isolated Cu adatom at an W-alloyed B-type step edge on Cu(111) (W in alternate edge sites)
functional: RPBE
remark: the same calculation in r2SCAN+rVV10 missed its lab check on barriers; the added element's arrangement is assumed
migration barrier on the upper terrace, by hopping: 0.048 eV
barrier for adatom descent by rolling over the step edge, from the upper-edge site: 0.116 eV
ΔE_ES for the hopping mechanism, E_TS(descent) − E_TS(terrace): -0.255 eV
energy barrier for an adatom at the upper step edge to descend by exchange with a step-edge atom: 0.055 eV
Ehrlich–Schwoebel barrier for exchange (step-descent saddle energy minus terrace saddle energy): -0.317 eV

isolated Ir adatom at an In-alloyed B-type step edge on Ir(111) (In in alternate edge sites)
functional: r2SCAN+rVV10
remark: this method missed its lab check on barriers; the adatom is metastable, as it's lower once it enters or rearranges the surface; the added element's arrangement is assumed
migration barrier on the upper terrace, by hopping: 0.359 eV
activation energy for adatom hopping along the foot of the step: 0.846 eV
barrier for adatom descent by rolling over the step edge, from the upper-edge site: 0.986 eV
ΔE_ES for the hopping mechanism, E_TS(descent) − E_TS(terrace): 0.554 eV
energy barrier for an adatom at the upper step edge to descend by exchange with a step-edge atom: 0.331 eV
Ehrlich–Schwoebel barrier for exchange (step-descent saddle energy minus terrace saddle energy): -0.101 eV

one adsorbed Rh atom at an A-type step (square microfacet) of Rh(111) with an alternating Rh–In step edge
functional: RPBE
remark: the same calculation in r2SCAN+rVV10 missed its lab check on barriers; the added element's arrangement is assumed
migration barrier on the upper terrace, by hopping: 0.139 eV
activation energy for adatom hopping along the foot of the step: 0.649 eV
barrier for adatom descent by rolling over the step edge, from the upper-edge site: 0.806 eV
ΔE_ES for the hopping mechanism, E_TS(descent) − E_TS(terrace): 0.653 eV
energy barrier for an adatom at the upper step edge to descend by exchange with a step-edge atom: 0.199 eV
Ehrlich–Schwoebel barrier for exchange (step-descent saddle energy minus terrace saddle energy): 0.047 eV